Simulation summary

| Formula | Symmetry | Functional | Remark | Alloy formation enthalpy from the I-4m2 parent compounds In3Ga2P5 and In3Al2P5 [meV per atom] |
|---|---|---|---|---|
| ordered In0.6Al0.3Ga0.1P | #5 | DFT-LDA | doubtful: it includes the strain energy of another functional's geometry | 0.707 |